{"compound": "polar orthorhombic HfO2", "space_group": "Pca21, #29", "system": "substitutional titanium impurity at the hafnium site neighboring an interstitial hydrogen atom, charge -2, spin 1/2, about C1 symmetry, nucleus: O with 2 Hf at 2.05 to 2.07 Å, 1 Ti at 2.08 Å and 1 H at 2.34 Å, 2.08 Å from the atom with the most spin", "method": "r2SCAN on HSE06 geometries", "remark": "the electron may be partly the host's own", "¹⁷O nuclear quadrupole coupling e²Qq/h [MHz]": 1.37, "site spin magnetisation (Voronoi-cell integration) [electrons]": -0.005}
{"compound": "monoclinic ZrO2", "space_group": "P21/c", "system": "Nb on Zr's site next to a vacancy of O, charge +2, spin 1/2, on the O site with 3 Zr at a mean 2.09 Å, about C1 symmetry, nucleus: O with 1 Nb at 1.93 Å and 2 Zr at 2.18 to 2.24 Å, 1.93 Å from the atom with the most spin", "method": "HSE06", "remark": "the sign means little, as η is near 1", "¹⁷O nuclear quadrupole coupling e²Qq/h [MHz]": 1.65, "η_EFG": 0.92}